Computed values

Task: estimate the r2SCAN on HSE06 geometries result for Ir on Ge's site in rutile GeO2 (P42/mnm) (charge +1, spin 1, about D2h symmetry, nucleus: Ge with 6 O at 1.87 to 1.95 Å, 3.47 Å from the atom with the most spin, mean of 4 alike).
Answer: germanium-73 quadrupole coupling constant (QCC) 17.8 MHz and integrated spin magnetization in the atom's Voronoi volume -0.001 electrons